Simulation summary

When Se on the Sb site (Se_Sb) (next to 4 In and 2 Sb) in Ga₃In₂Sb₅ [F222, orthorhombic] (1 in 15) is calculated with N12 (remark: doubtful: it includes the strain energy of another functional's geometry), the substitution energy is -0.4 eV.
We ran hybrid DFT (HSE06) on Pb substituting for Pt in Ru3PtPd2Si3 [Pm] (1 in 4) (remark: doubtful: it includes the strain energy of another functional's geometry) and found that its substitution energy is 3.4 eV.